[r2SCAN] RbNa2Au3Bi2 (R-3m), substitutional barium impurity at the rubidium site, 1/4 substitution (remark: doubtful: the k-mesh, or the interpolation on it, may be too coarse): mean distance from the doped site to its 18 nearest neighbours = 3.969 Å, change in volume per atom = -3.255 %